rMS-RPBEl run on Mg2PdNi (P4/mmm) finished: mean density of states in a window of roughly ±0.2 eV centred on E_F = 0.350 states/eV per atom
PBEsol+SOC run on MgLaAlPb2 (P3m1) finished: mean density of states in a window of roughly ±0.2 eV centred on E_F = 0.216 states/eV per atom
PBEsol+SOC run on ScHfS (P4/nmm) finished: mean density of states in a window of roughly ±0.2 eV centred on E_F = 0.741 states/eV per atom
DFT (LDA) run on WMoNiAl (F-43m) finished: mean density of states in a window of roughly ±0.2 eV centred on E_F = 0.833 states/eV per atom, mean carrier speed at the Fermi energy = 3.111 10⁵ m/s
HSE12s+SOC run on LuCuGe (P6_3/mmc) finished: mean density of states in a window of roughly ±0.2 eV centred on E_F = 0.170 states/eV per atom
AM05 run on Cu2AsTe (P-6m2), at the lattice parameters of Pd2AsTe finished: mean density of states in a window of roughly ±0.2 eV centred on E_F = 0.555 states/eV per atom, mean carrier speed at the Fermi energy = 6.862 10⁵ m/s
mBEEF run on La2IrGaSb (P4/mmm) finished: mean density of states in a window of roughly ±0.2 eV centred on E_F = 0.468 states/eV per atom
AM05 run on PtPd2NiGe2 (P-4m2) finished: mean density of states in a window of roughly ±0.2 eV centred on E_F = 0.203 states/eV per atom
DFT-PBEsol run on La2PdCuGe2 (P-6m2), +1.6% axial strain in the [1-100] direction finished: mean density of states in a window of roughly ±0.2 eV centred on E_F = 0.700 states/eV per atom, strain energy = 1.826 meV/atom, uniaxial stress (+ tensile, − compressive) = 1.592 GPa
LDA (VWN) run on A7 Sb finished: mean density of states in a window of roughly ±0.2 eV centred on E_F = 0.071 states/eV per atom
rSCAN run on GaAl3N3As (Amm2) finished: mean density of states in a window of roughly ±0.2 eV centred on E_F = 0.072 states/eV per atom
r2SCAN+SOC run on La2AsTe (R-3m) finished: mean density of states in a window of roughly ±0.2 eV centred on E_F = 0.440 states/eV per atom, mean carrier speed at the Fermi energy = 5.395 10⁵ m/s
r2SCAN+SOC run on VMo2SiC4 (P3m1) finished: mean density of states in a window of roughly ±0.2 eV centred on E_F = 0.359 states/eV per atom
LAK run on MoMn2Al (Fm-3m), -3% biaxial strain in the (001) plane (remark: doubtful) finished: mean density of states in a window of roughly ±0.2 eV centred on E_F = 0.408 states/eV per atom, mean carrier speed at the Fermi energy = 3.468 10⁵ m/s, spin polarization P close to the Fermi level = -24.58 %, max. atomic spin moment m_s = 3.642 μB, strain energy = 11.53 meV/atom, average in-plane stress (σ_xx + σ_yy)/2 (tensile > 0) = -3.865 GPa
hybrid DFT (HSE06) run on HfZrTa2Ge2 (I4mm), uniaxial [110] strain of +1%, laterally clamped finished: mean density of states in a window of roughly ±0.2 eV centred on E_F = 0.334 states/eV per atom, strain energy = 2.017 meV/atom, uniaxial stress (+ tensile, − compressive) = 3.458 GPa
DFT-PBEsol run on HgGeS (P3m1) finished: mean density of states in a window of roughly ±0.2 eV centred on E_F = 0.197 states/eV per atom, mean carrier speed at the Fermi energy = 6.840 10⁵ m/s, shear modulus (VRH average) = 6.41 GPa, E_Hill = 17.61 GPa, elastic modulus C11 = 44.88 GPa, elastic modulus C12 = 12.09 GPa